Calculations on the gas-phase reaction Sn(dmap)2 + H2O → Sn(OH)(dmap) + Hdmap (dmap: 1-dimethylamino-2-propoxo) with transition-state theory on PBE0-D3(BJ) (remark: not checked against measurements; the saddle lies below the separated products; the barrier from the reactants' complex may be much higher) yield a log10 of the rate per molecule in s⁻¹ under 100 Pa of the co-reactant (200 °C) of -1.4, a log10 of the rate per molecule in s⁻¹ under 100 Pa of the co-reactant (300 °C) of -0.8 and a log10 of the rate per molecule in s⁻¹ under 100 Pa of the co-reactant (400 °C) of -0.3.
With transition-state theory on CCSD(T)//PBE0-D3(BJ), we obtain for the gas-phase reaction Hf(MeCp)2Me(OMe) + H2O → Hf(MeCp)2Me(OH) + MeOH (remark: not checked against measurements; the barrier from the reactants' complex may be much higher) a log10 of the rate per molecule in s⁻¹ under 100 Pa of the co-reactant (200 °C) of -1.6, a log10 of the rate per molecule in s⁻¹ under 100 Pa of the co-reactant (300 °C) of -1.1 and a log10 of the rate per molecule in s⁻¹ under 100 Pa of the co-reactant (400 °C) of -0.7.
With transition-state theory on ωB97M-V//PBE0-D3(BJ), we obtain for the gas-phase reaction RuCpEt(CO)2 + H2O → RuEt(OH)(CO)2 + CpH (remark: not checked against measurements; the saddle lies below the separated products; the barrier from the reactants' complex may be much higher) a log10 of the rate per molecule in s⁻¹ under 100 Pa of the co-reactant (200 °C) of -14.1, a log10 of the rate per molecule in s⁻¹ under 100 Pa of the co-reactant (300 °C) of -11.3 and a log10 of the rate per molecule in s⁻¹ under 100 Pa of the co-reactant (400 °C) of -9.2.
Calculations on the gas-phase reaction TiMe4 + H2O → TiMe3(OH) + CH4 with transition-state theory on r²SCAN-D4//PBE0-D3(BJ) (remark: not checked against measurements; the barrier from the reactants' complex may be much higher) yield a log10 of the rate per molecule in s⁻¹ under 100 Pa of the co-reactant (200 °C) of 2.3, a log10 of the rate per molecule in s⁻¹ under 100 Pa of the co-reactant (300 °C) of 2.4 and a log10 of the rate per molecule in s⁻¹ under 100 Pa of the co-reactant (400 °C) of 2.5.
With transition-state theory on CCSD(T)//PBE0-D3(BJ), we obtain for the gas-phase reaction Ge2H6 + HF → GeH3F + GeH4 (remark: not checked against measurements; the barrier from the reactants' complex may be much higher) a log10 of the rate per molecule in s⁻¹ under 100 Pa of the co-reactant (200 °C) of -17.5, a log10 of the rate per molecule in s⁻¹ under 100 Pa of the co-reactant (300 °C) of -13.7 and a log10 of the rate per molecule in s⁻¹ under 100 Pa of the co-reactant (400 °C) of -11.0.
Calculations on the gas-phase reaction Cu(dmap) + H2O → Cu(OH) + Hdmap (dmap: 1-dimethylamino-2-propoxo) with transition-state theory on r²SCAN-D4//PBE0-D3(BJ) (remark: not checked against measurements; the saddle lies below the separated products; the reactants first form a complex; the barrier from the reactants' complex may be much higher) yield a log10 of the rate per molecule in s⁻¹ under 100 Pa of the co-reactant (200 °C) of 2.7, a log10 of the rate per molecule in s⁻¹ under 100 Pa of the co-reactant (300 °C) of 3.6 and a log10 of the rate per molecule in s⁻¹ under 100 Pa of the co-reactant (400 °C) of 4.2.
With transition-state theory on r²SCAN-D4//PBE0-D3(BJ), we obtain for the gas-phase reaction Ga(NEt2)3 + NH3 → Ga(NH2)(NEt2)2 + HNEt2 (remark: not checked against measurements; the saddle lies below the separated products; the reactants first form a complex; the barrier from the reactants' complex may be much higher) a log10 of the rate per molecule in s⁻¹ under 100 Pa of the co-reactant (200 °C) of 3.0, a log10 of the rate per molecule in s⁻¹ under 100 Pa of the co-reactant (300 °C) of 2.8 and a log10 of the rate per molecule in s⁻¹ under 100 Pa of the co-reactant (400 °C) of 2.6.
Calculations on the gas-phase reaction YCp3 + HF → YCp2F + CpH with transition-state theory on ωB97M-V//PBE0-D3(BJ) (remark: not checked against measurements; the reactants first form a complex; the barrier from the reactants' complex may be much higher) yield a log10 of the rate per molecule in s⁻¹ under 100 Pa of the co-reactant (200 °C) of 6.2, a log10 of the rate per molecule in s⁻¹ under 100 Pa of the co-reactant (300 °C) of 5.7 and a log10 of the rate per molecule in s⁻¹ under 100 Pa of the co-reactant (400 °C) of 5.3.
Calculations on the gas-phase reaction Sr(C5Me5)2 + NH3 → Sr(C5Me5)(NH2) + C5Me5H with transition-state theory on ωB97M-V//PBE0-D3(BJ) (remark: not checked against measurements; the saddle lies below the separated products; the barrier from the reactants' complex may be much higher) yield a log10 of the rate per molecule in s⁻¹ under 100 Pa of the co-reactant (200 °C) of -5.0, a log10 of the rate per molecule in s⁻¹ under 100 Pa of the co-reactant (300 °C) of -3.7 and a log10 of the rate per molecule in s⁻¹ under 100 Pa of the co-reactant (400 °C) of -2.7.
Calculations on the gas-phase reaction MnCp2 + NH3 → MnCp(NH2) + CpH with transition-state theory on PBE0-D3(BJ) (remark: not checked against measurements; the saddle lies below the separated products; a ground state's spin is unsure; the barrier from the reactants' complex may be much higher) yield a log10 of the rate per molecule in s⁻¹ under 100 Pa of the co-reactant (200 °C) of -4.7, a log10 of the rate per molecule in s⁻¹ under 100 Pa of the co-reactant (300 °C) of -3.6 and a log10 of the rate per molecule in s⁻¹ under 100 Pa of the co-reactant (400 °C) of -2.7.
Calculations on the gas-phase reaction HfCp2Cl2 + HF → HfCp2FCl + HCl with transition-state theory on ωB97M(2)//PBE0-D3(BJ) (remark: not checked against measurements; the barrier from the reactants' complex may be much higher) yield a log10 of the rate per molecule in s⁻¹ under 100 Pa of the co-reactant (200 °C) of -0.8, a log10 of the rate per molecule in s⁻¹ under 100 Pa of the co-reactant (300 °C) of -0.3 and a log10 of the rate per molecule in s⁻¹ under 100 Pa of the co-reactant (400 °C) of 0.1.
Calculations on the gas-phase reaction Ru(allyl)2(cod) + NH3 → Ru(allyl)(NH2)(cod) + propene (cod: 1,5-cyclooctadiene) with transition-state theory on ωB97M(2)//PBE0-D3(BJ) (remark: not checked against measurements; the barrier from the reactants' complex may be much higher) yield a log10 of the rate per molecule in s⁻¹ under 100 Pa of the co-reactant (200 °C) of -15.9, a log10 of the rate per molecule in s⁻¹ under 100 Pa of the co-reactant (300 °C) of -12.6 and a log10 of the rate per molecule in s⁻¹ under 100 Pa of the co-reactant (400 °C) of -10.2.
Calculations on the gas-phase reaction SiHMe3 + NH3 → SiMe3(NH2) + H2 with transition-state theory on PBE0-D3(BJ) (remark: not checked against measurements; the barrier from the reactants' complex may be much higher) yield a log10 of the rate per molecule in s⁻¹ under 100 Pa of the co-reactant (200 °C) of -15.4, a log10 of the rate per molecule in s⁻¹ under 100 Pa of the co-reactant (300 °C) of -12.2 and a log10 of the rate per molecule in s⁻¹ under 100 Pa of the co-reactant (400 °C) of -10.0.
Calculations on the gas-phase reaction Ru(acac)2(CO)2 + NH3 → Ru(NH2)(acac)(CO)2 + Hacac (acac: acetylacetonato) with transition-state theory on ωB97M(2)//PBE0-D3(BJ) (remark: not checked against measurements; the saddle lies below the separated products; a lower saddle may have been missed; the barrier from the reactants' complex may be much higher) yield a log10 of the rate per molecule in s⁻¹ under 100 Pa of the co-reactant (200 °C) of -8.3, a log10 of the rate per molecule in s⁻¹ under 100 Pa of the co-reactant (300 °C) of -6.4 and a log10 of the rate per molecule in s⁻¹ under 100 Pa of the co-reactant (400 °C) of -5.0.
With transition-state theory on r²SCAN-D4//PBE0-D3(BJ), we obtain for the gas-phase reaction IrCl(CO)2 + NH3 → Ir(NH2)(CO)2 + HCl (remark: not checked against measurements; the saddle lies below the separated products; a lower saddle may have been missed; the barrier from the reactants' complex may be much higher) a log10 of the rate per molecule in s⁻¹ under 100 Pa of the co-reactant (200 °C) of -2.4, a log10 of the rate per molecule in s⁻¹ under 100 Pa of the co-reactant (300 °C) of -1.6 and a log10 of the rate per molecule in s⁻¹ under 100 Pa of the co-reactant (400 °C) of -0.9.
Calculations on the gas-phase reaction Rh(Me-amd)3 + H2 → RhH(Me-amd)2 + HMe-amd (Me-amd: N,N'-dimethylacetamidinato) with transition-state theory on ωB97M(2)//PBE0-D3(BJ) (remark: not checked against measurements; oxidative addition wasn't searched) yield a log10 of the rate per molecule in s⁻¹ under 100 Pa of the co-reactant (200 °C) of -7.1, a log10 of the rate per molecule in s⁻¹ under 100 Pa of the co-reactant (300 °C) of -5.1 and a log10 of the rate per molecule in s⁻¹ under 100 Pa of the co-reactant (400 °C) of -3.7.
Calculations on the gas-phase reaction Zr(NEt2)4 + HF → ZrF(NEt2)3 + HNEt2 with transition-state theory on ωB97M-V//PBE0-D3(BJ) (remark: not checked against measurements; the reactants first form a complex; the barrier from the reactants' complex may be much higher) yield a log10 of the rate per molecule in s⁻¹ under 100 Pa of the co-reactant (200 °C) of 6.4, a log10 of the rate per molecule in s⁻¹ under 100 Pa of the co-reactant (300 °C) of 5.6 and a log10 of the rate per molecule in s⁻¹ under 100 Pa of the co-reactant (400 °C) of 5.1.
With transition-state theory on CCSD(T)//PBE0-D3(BJ), we obtain for the gas-phase reaction Al(NEt2)3 + H2O → Al(NEt2)2(OH) + HNEt2 (remark: not checked against measurements; the saddle lies below the separated products; the reactants first form a complex; the barrier from the reactants' complex may be much higher) a log10 of the rate per molecule in s⁻¹ under 100 Pa of the co-reactant (300 °C) of 6.4 and a log10 of the rate per molecule in s⁻¹ under 100 Pa of the co-reactant (400 °C) of 5.7.
With transition-state theory on r²SCAN-D4//PBE0-D3(BJ), we obtain for the gas-phase reaction Sb(OEt)3 + H2O → Sb(OH)(OEt)2 + EtOH (remark: not checked against measurements; the barrier from the reactants' complex may be much higher) a log10 of the rate per molecule in s⁻¹ under 100 Pa of the co-reactant (200 °C) of -1.5, a log10 of the rate per molecule in s⁻¹ under 100 Pa of the co-reactant (300 °C) of -1.0 and a log10 of the rate per molecule in s⁻¹ under 100 Pa of the co-reactant (400 °C) of -0.6.
With transition-state theory on ωB97M(2)//PBE0-D3(BJ), we obtain for the gas-phase reaction ZnI2 + HF → ZnFI + HI (remark: not checked against measurements; the saddle lies below the separated products; the barrier from the reactants' complex may be much higher) a log10 of the rate per molecule in s⁻¹ under 100 Pa of the co-reactant (200 °C) of -3.1, a log10 of the rate per molecule in s⁻¹ under 100 Pa of the co-reactant (300 °C) of -1.8 and a log10 of the rate per molecule in s⁻¹ under 100 Pa of the co-reactant (400 °C) of -0.9.
Calculations on the gas-phase reaction WOCl4 + SiH4 → W(O)HCl3 + SiH3Cl with transition-state theory on ωB97M-V//PBE0-D3(BJ) (remark: not checked against measurements) yield a log10 of the rate per molecule in s⁻¹ under 100 Pa of the co-reactant (200 °C) of -6.0, a log10 of the rate per molecule in s⁻¹ under 100 Pa of the co-reactant (300 °C) of -4.4 and a log10 of the rate per molecule in s⁻¹ under 100 Pa of the co-reactant (400 °C) of -3.3.
Calculations on the gas-phase reaction MoO2F2 + SiH4 → MoO2HF + SiH3F with transition-state theory on r²SCAN-D4//PBE0-D3(BJ) (remark: not checked against measurements) yield a log10 of the rate per molecule in s⁻¹ under 100 Pa of the co-reactant (200 °C) of -4.6, a log10 of the rate per molecule in s⁻¹ under 100 Pa of the co-reactant (300 °C) of -3.3 and a log10 of the rate per molecule in s⁻¹ under 100 Pa of the co-reactant (400 °C) of -2.4.
With transition-state theory on PBE0-D3(BJ), we obtain for the gas-phase reaction BEt3 + HF → BEt2F + C2H6 (remark: not checked against measurements; the barrier from the reactants' complex may be much higher) a log10 of the rate per molecule in s⁻¹ under 100 Pa of the co-reactant (200 °C) of -4.8, a log10 of the rate per molecule in s⁻¹ under 100 Pa of the co-reactant (300 °C) of -3.4 and a log10 of the rate per molecule in s⁻¹ under 100 Pa of the co-reactant (400 °C) of -2.5.
With transition-state theory on ωB97M-V//PBE0-D3(BJ), we obtain for the gas-phase reaction HfBr4 + H2S → HfBr3(SH) + HBr (remark: not checked against measurements; the barrier from the reactants' complex may be much higher) a log10 of the rate per molecule in s⁻¹ under 100 Pa of the co-reactant (200 °C) of -4.7, a log10 of the rate per molecule in s⁻¹ under 100 Pa of the co-reactant (300 °C) of -3.3 and a log10 of the rate per molecule in s⁻¹ under 100 Pa of the co-reactant (400 °C) of -2.3.